Computed values

Crystal & Space group & Case & Functional & Remark & Result & measured \\
\hline
β-Si3N4 & P63/m & -1.5% biaxial strain in the (0001) plane & GGA-PBE & - & lattice constant a 7.546 Å; lattice constant c 2.945 Å; density 3.209 g/cm³; mean distance to the nearest neighbour 1.726 Å; shortest distance from N to its first shell of neighbours 1.723 Å; longest distance from N to its first shell of neighbours 1.741 Å & unstrained Si3N4 (β, P63/m): a = 7.606, c = 2.909 Å, density 3190 kg/m³ (theoretical pore-free density) \\
KNaTa$_2$S$_6$ & P4/mmm & at 4 GPa & r2SCAN+D3(BJ) & - & volume 21.3 Å³ per atom & - \\
Ag$_2$TaNbO$_6$ & R3 & +2% biaxial strain parallel to (11$\bar{2}$0) & PBE0@PBE & - & calculated smallest direct gap 4.570 eV & - \\
Cd2SeTe & P3m1 & - & LDA & - & formation energy -0.43 eV per atom & - \\
In$_3$Ga$_5$Se$_6$S$_2$ & P3m1 & -1% biaxial strain parallel to (0001) & rev-vdW-DF2 & - & volume 25.6 Å³ per atom & - \\
HfTi$_3$O$_8$ & P$\bar{4}$m2 & - & PW91 & - & calculated smallest direct gap 2.197 eV & - \\
Mg$_2$YCAs & P4mm & - & GGA-PBEsol & doubtful: it relaxed to a cell whose proportions differ from the given one's by over 8% & density of states within about 0.2 eV of the Fermi level 0.104 states/eV per atom; shear modulus (Hill average) 59.26 GPa; Young's modulus (Hill average) 142.3 GPa; elastic constant C11 187.2 GPa; elastic constant C12 42.24 GPa; elastic constant C13 49.35 GPa & - \\
AgP3 & Pm-3m & - & GGA-PBE & - & volume 16.3 Å³ per atom & - \\
Ag$_2$CuAl$_2$ & R3m & - & PET-OMat-S (machine-learned potential) & - & lowest optical phonon at the zone centre (negative if imaginary) 51.53 cm⁻¹ & - \\
Ti$_2$ZrS$_6$ & P$\bar{3}$m1 & - & r2SCAN+D3(BJ) & - & hole mass (harmonic mean over directions) 0.608 m_e & - \\
α-BeCl$_2$ & Ibam & - & rVV10 & - & hole mass (harmonic mean over directions) 2.808 m_e & - \\
rock-salt VC & Fm$\bar{3}$m & - & LDA & - & density of states within about 0.2 eV of the Fermi level 0.552 states/eV per atom; mean Fermi velocity 4.730 10⁵ m/s & - \\
Cd$_3$PBi & Cmme & at 2 GPa & SevenNet-0 (machine-learned potential) & doubtful: it relaxed to a cell whose proportions differ from the given one's by over 8% & volume 26.0 Å³ per atom & - \\
ScInAl$_2$N$_4$ & I$\bar{4}$ & +2.4% [001] uniaxial strain, lateral dimensions fixed & PET-OMAD-S (machine-learned potential) & - & energy relative to the unstrained cell 4.540 meV/atom; uniaxial stress, positive in tension 4.825 GPa & - \\
InAl$_2$Sb$_3$ & P3m1 & - & GW (G0W0@LDA) & - & calculated band gap 1.04 eV & - \\
TaSiCSn & Pmm2 & -0.8% biaxial strain parallel to (001) & GGA-PBEsol & - & volume 16.3 Å³ per atom & - \\
Ta & Im$\bar{3}$m & at 4 GPa & GGA-PBE & - & density of states within about 0.2 eV of the Fermi level 1.320 states/eV per atom; mean Fermi velocity 6.019 10⁵ m/s & - \\
Li$_8$SiGeO$_8$ & Amm2 & uniaxial strain ε = +1% along [010] & PET-MAD-S 1.6 (machine-learned potential) & - & volume 9.2 Å³ per atom & - \\
CoAgMgSb & Pmn21 & - & GGA-PBE & - & magnetic moment 0.06 μB per atom & - \\
SnMg & Fm$\bar{3}$m & - & GGA-PBEsol & without LO-TO splitting & highest zone-center phonon 210 cm⁻¹ & - \\
BiSbTe3 & R3m & - & LDA & doubtful: the gap is so narrow that the bands may be crossed or inverted & calculated band gap 0.04 eV & - \\
Hf$_2$ZrTiN$_4$ & Pmm2 & -2% biaxial strain parallel to (001) & GGA-PBE & - & lattice constant a 3.121 Å; lattice constant b 4.403 Å; lattice constant c 6.446 Å; density 10.35 g/cm³; mean distance to the nearest neighbour 2.196 Å; shortest distance from N to its first shell of neighbours 2.180 Å & - \\
Y$_2$Zn$_2$MnO$_7$ & P$\bar{4}$2$_1$m & - & r²SCAN & - & largest spin moment on one atom 2.750 μB & - \\
TaW & Cmmm & - & rev-vdW-DF2 & - & volume 16.8 Å³ per atom & - \\